{"formula": "L10 FePt (101) surface", "sg": "#123", "xc": "r2SCAN meta-GGA", "ΔE_O* (r2SCAN) [eV]": -0.213}
{"formula": "InGaAsP (01-18) surface", "sg": "#160", "xc": "r2SCAN meta-GGA", "E_surf [J m-2]": 0.7}
{"formula": "K2TeO4", "sg": "#64", "xc": "r2SCAN meta-GGA", "E_f [eV atom⁻¹]": -1.5}
{"formula": "MgTi5O10", "sg": "#4", "xc": "r2SCAN+U", "E_f [eV atom⁻¹]": -3.3}
{"formula": "TiV2O4 (31-1) surface", "sg": "#12", "xc": "r2SCAN+rVV10", "E_surf [J m-2]": 1.4}
{"formula": "Hf6IrN4", "sg": "#63", "xc": "r2SCAN meta-GGA", "magnetic moment [μ_B/atom]": 0.0}
{"formula": "MgZnSi2As4", "sg": "#82", "xc": "DD-r2SCANH with spin-orbit coupling", "calculated bandgap [eV]": 1.9}
{"formula": "Na2Mo2O5(SeO3)2", "sg": "#15", "xc": "HSE06 hybrid DFT", "volume [Å³/atom]": 14}
{"formula": "Pb8SnGe7F48", "sg": "#2", "xc": "PBE0", "E_f [eV atom⁻¹]": -2.6}
{"formula": "SrMg2Pd", "sg": "#63", "xc": "r2SCAN meta-GGA", "calculated bandgap [eV]": 0.0}
{"formula": "Bi2OS2", "sg": "P4/nmm", "xc": "HSE06+D3", "magnetic moment [μ_B/atom]": 0.0}
{"formula": "BaMgBiF", "sg": "#129", "case": "Si at the Bi position", "xc": "the study of a defect (r2SCAN+rVV10, against HSE06's band edges)", "defect formation enthalpy at mid-gap EF under the growth conditions most favourable to the defect [eV]": 0.33}